With HISS, we obtain for Si on Hf's site near the interface of monoclinic HfO2(001) on amorphous SiO2 (1.3 Å into the monoclinic HfO2 from interface 1, at a site bonded to 7 O) (remark: one site in one model; shallow levels aren't counted) a stable charge q for E$_F$ at the VBM of monoclinic HfO$_2$ of 2 e and a lowest-formation-energy charge state for E$_F$ at the conduction band edge of m-HfO$_2$ of -2 e.